Calculated properties

FeIr2Zn (P4/mmm), +2% biaxial strain in the (001) plane by TPSS → mean density of states in a window of roughly ±0.4 eV centred on E_F 0.784 states/eV per atom, largest on-site spin moment 2.524 μ_B